First-principles data

PBEsol run on Sc4Sb2PS in P2/m, neutral S-on-P antisite, 32-atom cell, from the pure elements finished: formation enthalpy = -0.79 eV
r2SCAN run on Ti5Mo3C2N2 in No. 5, neutral Ti-site vacancy (site 1 of 4), 36-atom cell, from the pure elements finished: formation enthalpy = 3.17 eV
rVV10 run on ordered In0.8Al0.2Sb in No. 82, neutral In interstitial, 40-atom cell, from the pure elements (remark: doubtful: it includes the strain energy of another functional's geometry) finished: formation enthalpy = 1.58 eV
HSE06 run on Mg3Cd2HgTe6 in No. 8, neutral Te-site vacancy (site 6 of 6), 36-atom cell, from the pure elements finished: formation enthalpy = 3.50 eV
r2SCAN+SOC run on ordered In0.375Ga0.625P0.875As0.125 in No. 8, neutral P-on-Ga antisite defect (site 2 of 5), 32-atom cell, from the pure elements (remark: doubtful: it includes the strain energy of another functional's geometry) finished: formation enthalpy = 2.54 eV
PET-MAD-S 1.6 (machine-learned potential) run on V9W4 in No. 166, neutral W-site vacancy (16-fold site), 52-atom cell, V-rich finished: formation enthalpy = 5.20 eV
HSE06 run on Ti3Ir2NiInAl2 in Amm2, neutral Ni-on-Ir antisite, 27-atom cell, from the pure elements (remark: doubtful: it includes the strain energy of another functional's geometry) finished: formation enthalpy = 1.83 eV
HSE06 run on Ta2Mo3 in I4/mmm, neutral Mo vacancy (14-fold site), 25-atom cell, Mo-rich (remark: doubtful: it includes the strain energy of another functional's geometry) finished: formation enthalpy = 4.53 eV
PBEsol run on Ca2ScAg3 in No. 123, neutral Ag-site vacancy (13-fold site), 24-atom cell, from the pure elements finished: formation enthalpy = 1.32 eV
r2SCAN run on Fe8Al in No. 139, neutral H interstitial defect, 27-atom cell, Al-rich finished: formation enthalpy = 0.12 eV
SCAN+rVV10 run on CuSnSbSe3 in No. 11, neutral Sb-site vacancy, 24-atom cell, from the pure elements (remark: doubtful: it includes the strain energy of another functional's geometry) finished: formation enthalpy = 0.59 eV
rVV10 run on LiOsCl6 in C2/m, neutral H interstitial, 32-atom cell, from the pure elements finished: formation enthalpy = -0.18 eV
BEEF-vdW run on SrCu2GeS4 in No. 154, neutral S interstitial, 24-atom cell, from the pure elements (remark: doubtful: it includes the strain energy of another functional's geometry) finished: formation enthalpy = 1.16 eV
HSE06 run on elpasolite Cs2NaYCl6, neutral Cl-site vacancy, 30-atom cell, from the pure elements (remark: doubtful: it includes the strain energy of another functional's geometry) finished: formation enthalpy = 4.56 eV
r2SCAN+D3(BJ) run on CdZn7Te8 in P3m1, neutral Te vacancy (site 8 of 8), 48-atom cell, from the pure elements (remark: doubtful: it includes the strain energy of another functional's geometry) finished: formation enthalpy = 3.60 eV
PBEsol run on ordered Mg0.75Zn0.25O in No. 12, neutral Zn-on-Mg antisite defect (site 2 of 3), 32-atom cell, from the pure elements finished: formation enthalpy = 2.57 eV
PBEsol run on Co5NiSe8 in I-4m2, neutral O interstitial, 28-atom cell, from the pure elements finished: formation enthalpy = 0.16 eV
HSE06 run on GaAlN2 in P4/nmm, neutral H interstitial, 32-atom cell, from the pure elements finished: formation enthalpy = 3.71 eV
PBEsol run on LuScS2Br2, neutral Lu-site vacancy in a sheet, 36-atom cell, from the pure elements finished: formation enthalpy = 9.52 eV
r2SCAN run on YPd2Sb in No. 194, neutral B interstitial defect, 32-atom cell, from the pure elements (remark: doubtful) finished: formation enthalpy = 1.55 eV
HSE06 run on MgAgF4 in P21/c, neutral Mg-on-Ag antisite, 24-atom cell, from the pure elements (remark: doubtful: it includes the strain energy of another functional's geometry) finished: formation enthalpy = -7.79 eV
r2SCAN+SOC run on HfCuAl5 in No. 123, neutral Hf-site vacancy, 28-atom cell, from the pure elements finished: formation enthalpy = 1.06 eV
r2SCAN run on Sc4CSe3 in No. 65, neutral C-site vacancy, 32-atom cell, from the pure elements finished: formation enthalpy = 2.26 eV
PBEsol run on TiWMn4 in No. 216, neutral Ti-site vacancy, 24-atom cell, from the pure elements finished: formation enthalpy = 3.97 eV